Simulation summary

HSE06+D3(BJ) gives an O vacancy near the interface of amorphous Al2O3 on single-layer MoS2 (3-coordinated site (all Al) in amorphous Al2O3, 5.2 Å away from interface 1) (remark: one site in one model; one charge is only metastable; not converged with the cell's size; a lower structure may be missing; this method missed its lab check) a transition level above valence band of monolayer MoS2 (+2/0) of 3.25 eV, a transition level below conduction band of monolayer MoS2 (+2/0) of -1.13 eV, a transition level above valence band of amorphous Al2O3 (+2/0) of 4.03 eV and a transition level below conduction band of amorphous Al2O3 (+2/0) of 1.41 eV.

HISS predicts that a non-bridging O bonded to one Si near the a-SiO2/1L MoS2 interface (within non-crystalline SiO2, 0.8 Å from interface no. 2) (remark: one site in one model; a metastable level in HSE06; includes a wider rearrangement of the stack; the same calculation in HSE06 missed its lab check) has a transition level above valence band of monolayer MoS2 (+1/0) of 1.16 eV and a transition level above valence band of monolayer MoS2 (0/-1) of 0.70 eV.

r²SCAN+rVV10 predicts that interstitial oxygen close to the interface of a-HfO2 on 1L MoS2 (0.1 Å into the monolayer MoS2 from interface 1, bonded to 1 S at charge 0, bonded to 1 H + 1 Hf at charge -2) (remark: one site in one model; a metastable level in HSE06; the same calculation in HSE06 missed its lab check) has a transition level above valence band of monolayer MoS2 (0/-1) of 1.71 eV.